We ran RPBE on rescaled rev-vdW-DF2 geometries on Sn at one Si site 0.3 Å deep in the Si-terminated C49-TiSi2(021) slab (axis setting a < c < b) (remark: the same calculation in rev-vdW-DF2 missed its lab check on pure metals; the real surface would probably be partly covered by its own adatoms) and found that its ΔE_sub for host + α-Sn(s) → Sn-substituted host + Si(s) is -0.39 eV and its segregation energy ΔE_seg referenced to a like site 5.1 Å beneath the surface (negative values favour this site) is -1.75 eV.